DFT results

Task: estimate the r2SCAN result for PbSr [Cmcm].
Answer: unscreened intraband plasma energy 2.89 eV, lowest of the three principal unscreened plasma energies 2.08 eV, lowest plasmon frequency 10.51 eV, solar energy absorption of an opaque layer 55 %, fraction of daylight transmitted by a 10-nm-thick film 23 % and hyperbolic bandwidth 0.16 eV

Task: estimate the r²SCAN+U result for MnV$_{2}$P$_{3}$O$_{12}$ [C2/c].
Answer: Mn 3d PDOS at E$_{F}$ (states/eV/Mn atom) 0.007, V 3d PDOS at E$_{F}$ (states/eV/V atom) 1.04, P 3p PDOS at E$_{F}$ (states/eV/P atom) 0.008 and O 2p PDOS at E$_{F}$ (states/eV/O atom) 0.058

Q: What does HSE06 give for SrCaMgAs2 [Cmc21]?
A: The theoretical smallest direct band-gap energy E$_{g}$,dir is 1.84 eV and the bandgap calculated with spin–orbit coupling (SOC) is 1.49 eV.

Q: What does r2SCAN give for zinc-blende Ge$_{0.5}$Si$_{0.5}$?
A: The DOS effective mass m$_{d}$* of the conduction band is 1.2 mₑ, the effective conduction band density of states (300 K) is 3.3e+19 cm^-3, the E$_{CB2}$ − E$_{CB1}$ is 0.30 eV, the hole mass is 0.26 mₑ, the density-of-states mass m$_{d}$* for holes is 0.95 mₑ and the effective valence band density of states (300 K) is 2.3e+19 cm^-3.

Q: What does r2SCAN give for Zn$_{4}$Eu$_{8}$Ba$_{5}$O$_{21}$ [I4/m]?
A: The theoretical smallest direct band-gap energy E$_{g}$,dir is 0.33 eV.

Task: estimate the r²SCAN+rVV10 result for MnRaS$_{2}$ [Cmcm].
Answer: separation of the two highest valence bands in the VBM spin channel 0.00 eV

Q: What does r²SCAN+U give for Pu$_{2}$CeO$_{4}$ [Fd$\bar{3}$m]?
A: The magnetization M is 1.7 Bohr magnetons per atom.

Q: What does r2SCAN give for Sc3Pt2CuIn3 [P-62m]?
A: The ΔH$_{f}$ is -0.9 eV/atom.

Task: estimate the r2SCAN result for ordered VW$_{0.25}$Mo$_{0.75}$ [Pmmm].
Answer: elastic modulus c$_{44}$ 116 GPa, elastic modulus c$_{55}$ 44.8 GPa and elastic modulus c$_{66}$ 43.8 GPa

Task: estimate the r2SCAN result for Ga$_{2}$Au$_{2}$MgCa [P$\bar{3}$m1].
Answer: Drude plasma energy ħΩ_p 6.14 eV, rms Fermi velocity ⟨v_F²⟩^(1/2) 9.32 ×10⁵ m/s, product of resistivity and mean free path 12.8 ×10⁻¹⁶ Ω m², lowest free-carrier plasma energy 3.84 eV, ω$_{p}$,max 7.02 eV and ρλ along the most favorable axis 10.1 ×10⁻¹⁶ Ω m²

Task: estimate the r2SCAN result for PtMg$_{11}$Y [C2/m].
Answer: reflectance at a wavelength of 450 nm 72 %, reflectance at a wavelength of 550 nm 69 %, reflectance at a wavelength of 633 nm 71 % and reflectance at a wavelength of 650 nm 72 %

Q: What does r²SCAN+SOC give for BaLaSe2F [P4/nmm]?
A: The valence-band spin-splitting energy is 0.00 meV, the valence-band spin-splitting strength α$_{v}$ is 0.00 eV Å, the spin-splitting energy ΔE (CB) is 0.00 meV and the linear spin-splitting coefficient of the conduction band is 0.00 eV Å.

Q: What does r²SCAN+SOC give for AgAlSeS [Cc]?
A: The valence-band spin-splitting energy is 11 meV, the valence-band spin-splitting strength α$_{v}$ is 0.19 eV Å and the spin-splitting energy ΔE (CB) is 0.00 meV.

Task: estimate the HSE06 result for CdAsP [I2$_{1}$2$_{1}$2$_{1}$].
Answer: theoretical smallest direct band-gap energy E$_{g}$,dir 1.75 eV and bandgap calculated with spin–orbit coupling (SOC) 1.15 eV

Task: estimate the r2SCAN result for Au$_{2}$LaCa [P2$_{1}$/m].
Answer: Ca 3d PDOS at E$_{F}$ (states/eV/Ca atom) 0.44, La 5d PDOS at E$_{F}$ (states/eV/La atom) 1.31, La 4f PDOS at E$_{F}$ (states/eV/La atom) 0.13 and Au 5d PDOS at E$_{F}$ (states/eV/Au atom) 0.049

Q: What does r²SCAN+U give for VMg$_{6}$CaO$_{8}$ [P4/mmm]?
A: The V 3d electron count per atom (filled states) is 3.6, the DOS-weighted average of E − E$_{VBM}$ over occupied V 3d states is -1.26 eV, the O 2p electron count per atom (filled states) is 5.4 and the DOS-weighted average of E − E$_{VBM}$ over occupied O 2p states is -4.66 eV.